{"formula": "La13Zn2", "sg": "P-1", "case": "point defect Ga_Zn, 1 of 4 replaced", "xc": "SG4", "remark": "doubtful: it includes the strain energy of another functional's geometry", "substitutional energy [eV]": -0.62}
{"formula": "AuTlS2", "sg": "P4/mbm", "case": "point defect Ga_Tl, 1 of 8 replaced", "xc": "r2SCAN meta-GGA", "calculated gap between the highest occupied and lowest unoccupied levels [eV]": 0.067}
{"formula": "Ba2Au3Sn4As", "sg": "P-4m2", "case": "neutral Ba vacancy, 30-atom cell", "xc": "r2SCAN+SOC", "density of states within about 0.4 eV of the Fermi energy [states/eV per atom]": 0.420}
{"formula": "ScInS2", "sg": "P63/mmc", "case": "(11-20) surface, slab thickness = 7.3 Å", "xc": "DFT (PBEsol)", "E_vac − E_VBM [eV]": 4.53}